1. dissociative ionization of gaseous CrO by electron impact to give Cr + O⁺ + 2 e⁻: B2GP-PLYP-D3(BJ)//ωB97X-D3(BJ) (remark: not checked against measurements; spin-contaminated) 0 K thermochemical limit for the reaction 17.61 eV
2. gas-phase dissociative electron attachment e⁻ + ZnMe(CH2Ph) → Zn(CH2Ph)⁻ + CH3: r2SCAN-D4//ωB97X-D3(BJ) (remark: not checked against measurements) 0 K thermochemical limit for the reaction 1.52 eV
3. gas-phase dissociative ionization e⁻ + AlH3(thf) → AlH2(thf) + H⁺ + 2 e⁻, thf: tetrahydrofuran: PBE0-D3(BJ)//ωB97X-D3(BJ) (remark: not checked against measurements) 0 K thermochemical limit for the reaction 17.12 eV
4. dissociative electron ionisation of an isolated HfCl2(NH2)2 molecule into HfCl2(NH2)⁺, neutral NH2 and 2 outgoing electrons: PBE0-D3(BJ)//ωB97X-D3(BJ) (remark: not checked against measurements) 0 K thermochemical limit for the reaction 11.58 eV
5. gas-phase ion-pair production with cation rearrangement (e⁻ + MoH4 → MoH3⁺ + H⁻ + e⁻): r2SCAN-D4//ωB97X-D3(BJ) (remark: not checked against measurements) 0 K thermochemical limit for the reaction 9.54 eV
6. gas-phase ion-pair formation e⁻ + Al(NEt2)2 → Al(NEt2)⁺ + NEt2⁻ + e⁻: ωB97M-V//ωB97X-D3(BJ) (remark: not checked against measurements) 0 K thermochemical limit for the reaction 8.78 eV
7. gas-phase ion-pair dissociation e⁻ + S3 → S2⁺ + S⁻ + e⁻, parent molecule: trisulfur: ωB97M-V//ωB97X-D3(BJ) (remark: not checked against measurements) 0 K thermochemical limit for the reaction 9.72 eV
8. gas-phase dissociative electron attachment e⁻ + 2-C4F6 → CF3CC⁻ + CF3, parent molecule: hexafluoro-2-butyne: r2SCAN-D4//ωB97X-D3(BJ) (remark: not checked against measurements) 0 K thermochemical limit for the reaction 1.16 eV